DFT results

Task: estimate the PBE0-D3(BJ)//ωB97X-D3(BJ) result for the gas-phase dissociative ionization e⁻ + AlMe2(GeH3) → AlMe(GeH3) + CH3⁺ + 2 e⁻ (remark: not checked against measurements).
Answer: minimum energy thermochemically required for the reaction at 0 K 13.30 eV

Task: estimate the r²SCAN+rVV10 result for CF3COOH adsorbed on bare Ge(100), with buckled dimers (p(2×2)) (coverage 0.78 per nm², intact).
Answer: Bader net charge on the adsorbed molecule or its fragments -0.97 e and adsorbate-induced shift of the vacuum level 0.32 eV

Task: estimate the LAK on r²SCAN geometries result for an O atom (bonded to 2 In and 1 Ga; 3.88 Å from the defect) at interstitial H (charge -1; as a hydroxyl; nearest metals Ga at 2.3 Å, In at 2.5 Å, In at 2.8 Å, In at 3.1 Å and In at 3.4 Å) in a-In-Ga-O (cation ratio In:Ga = 1:1) (remark: such values missed their lab check; a learned potential made the glass; metals trap two of the electrons, and in HSE06 such forms are almost never as stable as charge +1; includes a lasting rearrangement of the glass).
Answer: C_Q (e²qQ/h) of ¹⁷O 4.09 MHz

Q: What does PBEsol on rescaled r²SCAN geometries (VASP) give for Fe on Ga's site at the coherent twin boundary on (111) in GaAs in F-43m (a rotation twin, charge 0) (remark: not checked against measurements)?
A: The E_seg at the site nearest the fault plane, negative for binding is -0.031 eV.

Task: estimate the r2SCAN result for an O atom (bonded to 1 In, 1 Ga and 1 Zn; to 2 In, 1 Ga and 1 Zn without the defect; 3.70 Å from the defect) at interstitial H (charge -1; as a hydroxyl; nearest metals Ga at 2.4 Å, In at 2.6 Å, Ga at 2.7 Å, Ga at 2.9 Å and Zn at 3.1 Å) in amorphous InGaZnO4 (cooled at 3 K/ps) (remark: such values missed their lab check; a learned potential made the glass; metals trap two of the electrons, and in HSE06 such forms are almost never as stable as charge +1).
Answer: C_Q (e²qQ/h) of ¹⁷O -3.09 MHz and asymmetry parameter of the nuclear quadrupole interaction 0.74

Q: What does r²SCAN+rVV10 give for Na single atom on a free-standing 1H-MoS2 monolayer with a single O-for-S substitution in the top S layer (remark: this method missed its lab check)?
A: The Eb at the lowest-energy site, relative to the free atom (positive = bound) is 1.91 eV, the transition-state energy for penetration relative to the free atom is 5.85 eV, the energy of the Na atom at its global minimum site, bulk Na as reference is -0.78 eV, the energy relative to bulk Na at the transition state for passing through is 6.98 eV, the ΔE_min (ref. adatom on pristine sheet) is -0.42 eV and the transition-state energy of through-layer migration, adatom on the pristine layer as reference is 7.34 eV.

Task: estimate the dielectric-dependent range-separated hybrid r²SCAN result for Sc substituting for Mo in free-standing monolayer 2H-MoS2 (remark: such values missed their lab check).
Answer: charge-state transition level (−/2−) referenced to the VBM 2.34 eV, charge-state transition level (−/2−) under the CBM 0.41 eV and position of the -1/-2 defect transition level relative to E_vac -4.32 eV

Q: What does r²SCAN on r²SCAN+rVV10 geometries give for an O atom (in CO; bonded to C, and to W of the surface) of reacted CO2 (split into CO (on W) and O (on W)) on clean W(110) (coverage 0.88 per nm²) (remark: other products may be lower)?
A: The Bader atomic charge q(O) in the electronic ground state is -1.16 e, the Bader charge on core-ionised O, counting the hole's positive charge is -0.76 e and the adsorbate Bader electron gain in the core-hole state (overstates charge transfer) is 0.87.

Q: What does r²SCAN+rVV10 give for an adsorbed Pt 3-mer on O-modified Ru(0001) (2×2 adlayer, θ = 1/4, hcp threefold sites) (lowest form found, unreacted with the surface) (remark: this method missed its lab check; the program warned about an electronic state; the slab's magnetism may be an artefact)?
A: The cluster binding energy per atom vs. separated adatoms on the surface (positive = bound) is 0.33 eV, the energy per atom relative to the bulk metal is 0.89 eV and the per-atom atomization energy of the supported cluster, to free atoms and the bare surface is 5.22 eV.

Task: estimate the PBEsol result for Cu (fcc) sigma-9 (221)[1-10] symmetric tilt boundary containing Ti (one solute atom per 0.77 nm²) (remark: only its sign in r2SCAN was checked against measurements).
Answer: Rice-Wang change in work of separation per solute atom, solute left in its as-cleaved position (negative if embrittling) 0.54 eV

Task: estimate the HSE06 result for CsCl-type LuPd in Pm-3m, no. 221 (r2SCAN structure).
Answer: average Fermi velocity 9.98 ×10⁵ m/s

Task: estimate the HSE06-D3(BJ)//r²SCAN+rVV10 result for the reaction N-H* + Ru(EtCp)2 → N-Ru(EtCp)* + EtCpH (Ru(EtCp)2 = bis(ethylcyclopentadienyl)ruthenium) at a full inhibitor layer of methanesulfonic acid (bound by MeSO3H + NH2* → CH3SO3* + NH3; 3.4 per nm²), less one molecule per cell, on amorphous Si3N4 with 4.3 NH2 and 4.3 NH per nm² (1.16 nm² cell) (remark: not checked against measurements; its edge-sharing tetrahedra may be unusually reactive; one patch of a glass that a learned potential made; the separated products may be too high; the slab has a lower form).
Answer: energy of the separated products relative to the separated reactants 2.30 eV

Task: estimate the HSE06 result for an O vacancy (charge +1; the missing O was bonded to 1 In and 2 Ga; nearest metals Ga at 1.7 Å, Ga at 2.2 Å, In at 2.2 Å, In at 3.2 Å and Ga at 3.2 Å) in amorphous In-Ga oxide (In:Ga = 3:1) (remark: not checked against measurements; a learned potential made the glass).
Answer: ΔE vs. the mean of the q+1 and q−1 charge states (state q never stable if ΔE > 0) 0.50 eV

Task: estimate the ωB97M-V//ωB97X-D3(BJ) result for the gas-phase dissociative electron attachment e⁻ + LaFCl2 → LaCl2 + F⁻ (remark: not checked against measurements).
Answer: minimum energy thermochemically required for the reaction at 0 K 3.54 eV

Task: estimate the HSE06 result for Ge_In-H complex near the a-Al2O3/a-In3GaZn2O8 interface (2.3 Å into the amorphous In3GaZn2O8 from interface 1) (remark: one site in one model; not checked against measurements).
Answer: H dissociation energy to interstitial H 5.3 Å into a-In3GaZn2O8, EF at the VBM of a-In3GaZn2O8 -0.07 eV, EB, positive when bound, relative to interstitial H 5.3 Å deep in amorphous In3GaZn2O8, EF at the centre of the amorphous In3GaZn2O8 gap -0.07 eV and binding energy (positive if bound) relative to interstitial H 5.3 Å into the amorphous In3GaZn2O8, Fermi level at the CBM of amorphous In3GaZn2O8 -0.07 eV

Task: estimate the ωB97M-V//PBE0-D3(BJ) result for the gas-phase reaction Rh(iPr-amd)(chd) → Rh(chd) + iPr-amd (chd: 1,3-cyclohexadiene, iPr-amd: N,N'-diisopropylacetamidinato) (remark: not checked against measurements; unsure, as CCSD(T) disagrees; a structure keeps a stray imaginary mode).
Answer: bond dissociation energy at 298 K (as an enthalpy) 405.9 kJ/mol, Gibbs free energy of reaction at 298 K and 1 bar 342 kJ/mol, Gibbs free energy of reaction at 500 K and 1 bar 295 kJ/mol and Gibbs free energy of reaction at 700 K and 1 bar 249 kJ/mol

Task: estimate the r²SCAN-D4/SMD//B3LYP-D4 result for the aqueous cleavage of the In-N bond of [In(OH)3-NH2]⁻ (a cluster model of InN in an alkali) by HF with H3O⁺ (3 further explicit waters, etchant at 1 mol/L, its parts already together, a path on which the metal first binds the new group) (remark: this method missed its lab check; the metal has fewer neighbors than in many solids, so may react far more easily than its film; the metal may hold too few waters; ωB97M-V's barriers on metals are below measured ones).
Answer: largest free energy barrier at 25 °C measured from the reactants or any preceding minimum 48.9 kJ/mol and log10 of the per-bond transition state theory rate in s⁻¹ at 25 °C with 1 M preformed etchant complex 4.2

Task: estimate the PBEsol result for the RP-type layered perovskite Sr3Ti2O7 ((001) film at +3% biaxial strain, space group Cmc21, the ideal Ruddlesden-Popper cell's axes a ≤ b) (remark: the same calculation in r2SCAN+rVV10 missed its lab check; the cell is polar, so this may be a frozen ferroelectric's response; r2SCAN+rVV10 missed a lab check of how strain shifts anatase's soft mode).
Answer: a-axis soft-mode frequency 137 cm-1, ω_soft (E ∥ b) 137 cm-1, polar soft-mode frequency ωSM along c 190 cm-1, fractional soft-mode contribution to ε_ion along a 0.29, Δε_soft/ε_ion along b 0.29 and soft-mode share of the c-axis lattice permittivity 0.27

Task: estimate the PBEsol + Boltzmann transport with a constant mean free path result for YPb3 in Pm-3m, no. 221 (r2SCAN structure) (remark: the same calculation in r2SCAN missed its lab check).
Answer: normal Hall coefficient at 295 K (low field, negative for n-type conduction) 2.65 ×10⁻¹⁰ m³/C

Task: estimate the r²SCAN on r²SCAN+rVV10 geometries result for one Cl2 molecule in densified amorphous SiO2 (at one cell's bottleneck, in a ring of 9 Si and 9 O atoms, centred 1.83 Å from the nearest atom of the undisturbed glass, closest contact Cl to O 2.48 Å) (remark: not checked against measurements; the glass is a bond-switching model; for the intact gas, which may also react with the glass).
Answer: permeation energy barrier ΔE_perm (top of the easiest pathway through the glass, with the free gas as zero) 4.37 eV and activation energy for diffusion, from the most stable site to the top of the easiest path through the glass 2.96 eV

Q: What does rev-vdW-DF2 give for SiHCl adsorbed on Si-terminated PtSi(011) (axes b < a < c)?
A: The net adsorbate charge (Bader partitioning of the electron density) is 0.29 e, the work function change upon adsorption at one adsorbate per 1.58 nm² is 0.15 eV and the highest unscaled harmonic adsorbate frequency ω_max is 2109 cm-1.

Q: What does RPBE on rescaled rev-vdW-DF2 geometries give for a single Ge dopant replacing a host atom 4.0 Å under the Rh(110) surface (remark: the same calculation in rev-vdW-DF2 missed its lab check on pure metals)?
A: The formation energy of substitutional Ge on the Rh site (referenced to the elemental solids) is -0.78 eV and the segregation energy E_seg with respect to the same type of site at a depth of 5.2 Å (negative if this site is favoured) is -0.03 eV.

Task: estimate the a collision-limit estimate on ωB97M-V//PBE0-D3(BJ) result for the gas-phase reaction Mn(mmp)2 → Mn(mmp) + mmp (mmp: 1-methoxy-2-methyl-2-propoxo) (remark: not checked against measurements).
Answer: log10 of the upper limit to the high-pressure-limit rate constant (s⁻¹) at 200 °C -26.6, log10 of the upper limit to the high-pressure-limit rate constant (s⁻¹) at 300 °C -18.3 and log10 of the upper limit to the high-pressure-limit rate constant (s⁻¹) at 400 °C -12.4

Q: What does r2SCAN give for Pca2₁ Hf0.5Zr0.5O2 with 12.5% Nb on cation sites and 6.25% N on anion sites (stress-free, one quasi-random Hf14Zr14Nb4O60N4 cell, uniform polarization reversal with oxygen crossing the cation planes, through Pbcm) (remark: not checked against measurements)?
A: The polarization switching barrier is 140.1 meV per formula unit, the total energy change on polarization reversal with the dopant configuration frozen is 8.2 meV per formula unit and the half the switched polarization along c is 68.2 μC cm⁻².

Task: estimate the one-shot HSE06 on r²SCAN+rVV10 orbitals and geometries result for a free-standing (-111) film of 6 cation layers cut from monoclinic (P21/c) HfO2 (bare, doped with 1 N for O and 1 F for O per 44 Å² cell, dopants in the second cation layer) (remark: not checked against measurements; the k-mesh can miss a band edge).
Answer: depth of the valence band maximum below the vacuum level of the face near the dopants 7.69 eV, E_vac − E_VBM at the far surface 7.60 eV, E_vac − E_CBM at the surface near the dopants 2.28 eV, EA (far face) 2.19 eV and calculated bandgap energy (counting any surface states) 5.41 eV

Task: estimate the ωB97M-V//ωB97X-D3(BJ) result for the gas-phase dissociative ionization e⁻ + SiBrI → SiI⁺ + Br + 2 e⁻ (remark: not checked against measurements).
Answer: minimum energy thermochemically required for the reaction at 0 K 10.70 eV

Task: estimate the RPBE result for a 2-atom Co cluster on Co(0001) (lowest flat-lying form).
Answer: minimum Co–Co distance within the cluster 2.48 Å, minimum distance to surface Co atoms 2.27 Å, Bader charge transfer from the cluster to the support (positive when the cluster loses electrons) 0.07 e, ms of the cluster (Hirshfeld, net) 4.2 μ_B and metal–support adhesion energy of the whole cluster, with the free cluster held in its adsorbed shape (positive if bound) 5.19 eV

Task: estimate the PBEsol on r²SCAN+rVV10 geometries result for Ruddlesden-Popper Ca2SnO4 (stress-free, space group Pbca, the ideal Ruddlesden-Popper cell's axes a ≤ b) (remark: not checked against measurements).
Answer: average oxygen Born charge along a -2.22 e, mean oxygen dynamical effective charge along the b axis -2.22 e and ⟨Z*cc⟩ of O -2.13 e

Task: estimate the r²SCAN (VASP) result for C on Si's site at the I3 (T2) stacking fault on (0001) in Si in P63/mmc (charge 0).
Answer: Bader charge of C at the site nearest the fault plane -2.4 e, closest carbon–silicon contact at the position nearest the plane of the fault 2.007 Å, distance of the C atom from its nominal position when occupying the site nearest the fault plane 0.01 Å, QTAIM charge of C at a site remote from the fault -2.4 e, distance from C to its nearest Si neighbor in the bulk-like region far from the fault 2.006 Å and distance of the C atom from its ideal site in the bulk-like region far from the fault 0.01 Å

Q: What does HSE06 give for fluorine replacing carbon adjacent to nitrogen replacing carbon in 4H-carborundum (in its lowest form at each charge) (remark: it may have changed its form; not checked against measurements)?
A: The ε(0/-1) − E_VBM for the lowest-energy orientation under [100] uniaxial stress at -1% strain is 2.997 eV.

Q: What does transition-state theory on r²SCAN+rVV10 give for one H2O molecule in glassy SiO_x at x = 1.75 (Si40O70 structural model) (at one cell's bottleneck, in a ring of 11 Si and 9 O atoms, centred 2.03 Å from the nearest atom of the undisturbed glass, closest contact H to O 1.68 Å) (remark: not checked against measurements; the glass is a bond-switching model; uncertain by an order of magnitude or more; a real film may be far more permeable)?
A: The log₁₀[P/(mol m⁻¹ s⁻¹ Pa⁻¹)] (that cell, dilute gas, 200 °C) is -19.2, the log₁₀[P/(mol m⁻¹ s⁻¹ Pa⁻¹)] (that cell, dilute gas, 400 °C) is -18.0 and the log₁₀[P/(mol m⁻¹ s⁻¹ Pa⁻¹)] (that cell, dilute gas, 900 °C) is -16.7.

Q: What does r²SCAN+rVV10 give for one W atom on a free-standing 1H-MoS2 sheet with a MoS3 vacancy complex cut from the top side, three S neighbours of the missing Mo being absent (where it lands from above, in a periodic sheet of 77 atoms)?
A: The energy of the highest occupied state referenced to the atom-side vacuum level is -5.83 eV and the absolute LUMO level on the vacuum scale, atom side is -5.32 eV.